β-WSi₂ (uniaxial strain ∥ [112̄0]: -0.8%) was studied in r2SCAN (remark: doubtful: the gap is so narrow that the bands may be crossed or inverted), where its theoretical Eg (direct) equals 0.815 eV.

CdZn4Se4Te (space group R3m) (+1.6% biaxial strain in the (11-20) plane) was studied in HSE06, where its theoretical Eg (direct) equals 0.473 eV, its strain energy Es equals 4.216 meV per atom and its average of the two in-plane principal stresses (tension taken as positive) equals 1.655 GPa.

Within HSE06, Al₃NP₂ (space group P3m1) (10 GPa) is found to have a theoretical Eg (direct) of 0.980 eV.

Within HISS+SOC, WMo₂S₂Se₄ (space group Cm) (uniaxial strain ∥ [010]: -1.2%) is found to have a theoretical Eg (direct) of 1.882 eV.